Simulation summary

Formula & Symmetry & System & Functional & Remark & Result \\
\hline
Pu$_{3}$SrBr$_{8}$ & R$\bar{3}$m, rhombohedral & - & r2SCAN+rVV10 & - & calculated band gap 0.0 eV \\
ThRb$_{2}$F$_{6}$ & P$\bar{6}$2m, hexagonal & F vacancy, Wyckoff position 3g (0.67, 0, 0.5), chemical potential limit giving the lowest defect formation energy & r2SCAN with HSE06 band edges & further charges may be stable & formation energy (charge +1, Fermi level at VBM) -6.26 eV; formation energy (charge 0, Fermi level at VBM) 0.88 eV; formation energy (charge -1, Fermi level at VBM) 9.34 eV \\
Rh$_{5}$TiSc$_{2}$B$_{2}$ (311) & P4/mbm, tetragonal & a half-occupied layer of Rh termination above ScRhB & DFT (r2SCAN) & - & E$_{vac}$ − E$_{F}$ 4.2 eV \\
Zn2O(SO4) & C2/m & (20-1) surface, ending in 2 O over O, from the bulk band edges & hybrid DFT (HSE06) & - & E$_{vac}$ − E$_{VBM}$ 8.8 eV \\
Sb$_{2}$S$_{3}$ & C2/m, monoclinic & Sb vacancy, 4i site at (0.13, 0, 0.49), under the growth conditions most favorable for the defect & r2SCAN+rVV10 with HSE06 band edges & - & E$_{form}$ (E$_{F}$ at midgap) 0.88 eV \\
MgBaF$_{4}$ & Cmc2$_{1}$, orthorhombic & Mg interstitial & DD-RSH-CAM & further charges may be stable & E(+2/0) - E$_{VBM}$ 11.20 eV; E$_{CBM}$ - E(+2/0) 2.03 eV \\
DyPS4 & I41/acd & interstitial Dy & hybrid DFT (HSE06) & 4f levels left out & E(+3/+1) - E$_{VBM}$ 1.84 eV; E$_{CBM}$ - E(+3/+1) 1.37 eV \\
ordered AgIn$_{0.5}$Al$_{0.5}$O$_{2}$ & P$\bar{3}$m1, trigonal & O vacancy, crystallographic site 2d, x/a = 1/3, y/b = 2/3, z/c = 0.09 & DD-RSH-CAM & further charges may be stable & E(+2/+1) - E$_{VBM}$ 0.83 eV; E$_{CBM}$ - E(+2/+1) 1.93 eV; E(+1/0) - E$_{VBM}$ 1.38 eV; donor ionization energy (+1/0) 1.38 eV \\
ZnCu$_{2}$SiS$_{4}$ & Pmn2$_{1}$, orthorhombic & P at the Si position & hybrid DFT (HSE06) & - & E(+1/0) - E$_{VBM}$ 1.62 eV; donor ionization energy (+1/0) 1.04 eV; acceptor ionization energy (0/-1) 1.69 eV; E$_{CBM}$ - E(0/-1) 0.98 eV \\
Cs$_{2}$TeI$_{6}$ & Fm$\bar{3}$m, cubic & Ba at the Cs position & r2SCAN+rVV10 with HSE06 band edges & further charges may be stable & emission FWHM at 300 K for hole capture in charge state 0 0.41 eV \\
Mo$_{2}$Sr$_{5}$N$_{7}$ & P$\bar{1}$, triclinic & S at the N position, 2i site at (0.47, 0.35, 0.42), under the growth conditions most favorable for the defect & r2SCAN with HSE06 band edges & further charges may be stable & E$_{form}$ (E$_{F}$ at midgap) 1.98 eV \\
half-Heusler SnAuMg (100) & - & MgSn termination above Au & DFT (r2SCAN) & - & E$_{vac}$ − E$_{F}$ 4.0 eV \\
Bi6ZnO7(PO4)2 & C2 & interstitial O & r2SCAN with HSE06 band edges & - & number of unpaired spins in charge state +3 1; number of unpaired spins in charge state +2 0.00; number of unpaired spins in charge state +1 1; number of unpaired spins in charge state 0 0.00; number of unpaired spins in charge state -2 0.00 \\
CaZn2Sb2 & P-3m1 & Al on Zn's site & r2SCAN+rVV10 with HSE06 band edges & further charges may be stable & E(+1/0) - E$_{VBM}$ 0.50 eV; donor ionization energy (+1/0) 0.01 eV \\
ordered In$_{0.5}$Al$_{0.5}$N (100) & Pmc2$_{1}$, orthorhombic & InN termination above AlN, from the bulk band edges & DFT (r2SCAN) & - & E$_{vac}$ − E$_{VBM}$ 5.1 eV \\
Ba2LaInSe4 & P2/m & (10-1) surface, ending in half a plane of BaIn over Se & r2SCAN+rVV10 & - & surface energy per unit area 0.6 J/m2 \\